Calculated properties

TaPt2Ni (Pmmn, #59), Ti at the Ta position, substituted fraction x = 1/8 / r2SCAN+SOC / density of states within about 0.4 eV of the Fermi level 0.554 states/eV per atom
AgInTe2 (I-42d, #122), Mo at the In position, substituted fraction x = 1/8 / Hartree-Fock / net spin moment of the cell 1 μB / largest spin moment on one atom 0.945 μB
MgPb4S2Se3 (Cm, #8), Sb at the Pb position (site 4 of 4), substituted fraction x = 1/12 / PBEsol / substitution energy 1.24 eV
SrSiAs2 (I-42d), (110) surface, 12.6 Å film / N12-SX / electron affinity 2.64 eV
La9Co2Sn3 (P-3m1, #164) / HSEsol / density of states within about 0.4 eV of the Fermi level 0.685 states/eV per atom
Ni2Si (P4/nmm, #129), (100) face, 11.9 Å thick film / LDA / density of states within about 0.2 eV of the Fermi level 0.383 states/eV per atom
TiMoSi3C5 (P3m1), V substituting for Mo, 1 in 4 / PBEsol / density of states within about 0.4 eV of the Fermi level 0.302 states/eV per atom
TaAl2C2 (P63/mmc, #194), neutral Al-on-Ta antisite defect, 40-atom cell, chemical potentials of the pure elements / PBEsol / formation energy 1.39 eV
U4Ir4TlIn (P4/m, #83) / PET-OMat-S (machine-learned potential) / bulk modulus 139 GPa
NiS2, (100) film, about 9 Å thick, with Se for the outermost S / PBEsol+DMFT / largest lasting moment of a d shell in the paramagnet 0.298 μB / largest instantaneous moment of a d shell 1.108 μB / mass enhancement of the quasiparticles 1.607
SnGe4Si (Pm, #6), neutral Sn-site vacancy (next to 4 Ge), 24-atom cell, chemical potentials of the pure elements / PET-OMat-S (machine-learned potential) / formation energy 2.04 eV
CoNiW2P4 (P-3m1) / PBEsol+DMFT / largest lasting moment of a d shell in the paramagnet 0.094 μB / largest instantaneous moment of a d shell 1.310 μB